First-principles data

Task: estimate the r2SCAN+D4 result for Cl1 Li1 O3 U1 (space group Imma).
Answer: mean atomic volume 18.4 Å3/atom